Simulation summary

r²SCAN+U+rVV10 gives CuCd3Cl8 in C2/m a formation energy of -1.18 eV/atom.
r²SCAN+U predicts that CoGaCr2O6 in R3 has a formation energy of -2.00 eV/atom.
r²SCAN+rVV10 predicts that Na3Pm3HfS8 in R-3m has a formation energy of -2.03 eV/atom.
DFT-r2SCAN predicts that Fe2NiB in I-4, #82 has a formation energy of -0.16 eV/atom.
r²SCAN+rVV10 predicts that Y4CCl6 in Pbam, #55 has a formation energy of -2.20 eV/atom.
r²SCAN+U+rVV10 predicts that K2VBr5 in C2, #5 has a formation energy of -1.46 eV/atom.
r²SCAN+rVV10 predicts that Tl2SrPuSe4 in P2/m has a formation energy of -1.36 eV/atom.
DFT-r2SCAN predicts that Hf13S24 in P-1 has a formation energy of -1.78 eV/atom.
DFT-r2SCAN gives Hf3Cu4Si6 in I4/mmm, #139 a formation energy of -0.46 eV/atom.
DFT-r2SCAN predicts that YbPd5Al2 in I4/mmm, #139 has a formation energy of -0.90 eV/atom.
DFT-r2SCAN predicts that Zr2Ni3Ga5 in Cmc21, #36 has a formation energy of -0.58 eV/atom.
DFT-r2SCAN predicts that CuGeTeO6 in C2/c, #15 has a formation energy of -1.18 eV/atom.
DFT-r2SCAN gives CaTa2F11 in Ibam, #72 a formation energy of -3.58 eV/atom.
r²SCAN+rVV10 gives C19H14F3N3 in P-1 a formation energy of -0.20 eV/atom.
DFT-r2SCAN gives Rb2KCoH6 in Fm-3m, #225 a formation energy of -0.29 eV/atom.
DFT-r2SCAN predicts that Ti4VCo5 in P4/mmm, #123 has a formation energy of -0.35 eV/atom.
r²SCAN+U+rVV10 predicts that RbCaCoCl5 in C2/c, #15 has a formation energy of -1.97 eV/atom.
DFT-r2SCAN gives MgPt7Ge2 in I4/mmm, #139 a formation energy of -0.51 eV/atom.
r²SCAN+U predicts that Cs2NpF7 in C2/c, #15 has a formation energy of -3.41 eV/atom.
r²SCAN+rVV10 predicts that K2Li2TiSe4 in I-42m, #121 has a formation energy of -1.39 eV/atom.
r²SCAN+rVV10 predicts that C4H8ClNO2S in P21/c, #14 has a formation energy of -0.43 eV/atom.
r²SCAN+rVV10 predicts that Ge4SiSe6 in Cc, #9 has a formation energy of -0.18 eV/atom.
r²SCAN+U+rVV10 predicts that Mg2VI6 in P-31m has a formation energy of -1.07 eV/atom.
DFT-r2SCAN predicts that AuSc7S5 in Cmcm, #63 has a formation energy of -1.79 eV/atom.